Computed values

HgGa4As4Se in No. 160 / BLYP (remark: doubtful: it includes the strain energy of another functional's geometry) / formation energy from the elements: -0.36 eV/atom
SnGe3Te4 in Pmmm / HSE / calculated band-gap energy: 0.00 eV
CdH2 in No. 60 / GGA-PBEsol / bulk modulus: 58 GPa
CrZr2NbN4 in No. 119, FM / r²SCAN / net spin moment: 0.40 Bohr magnetons per atom
Au2CdGeTe4 in No. 121 / r²SCAN / near-Fermi-level density of states (DOS, window half-width ≈ 0.2 eV): 0.074 states/eV per atom
Sn2HfO4 in No. 135 / r²SCAN / calculated band-gap energy: 2.22 eV
Rb2TaNbO6 in No. 44, lattice fixed to that of K2TaNbO6 / HSE / calculated band-gap energy: 3.49 eV
Tl3WO3F3 in No. 146, under an applied pressure of 4 GPa / AM05 / harmonic average of the effective mass of holes over crystal directions: 1.978 m0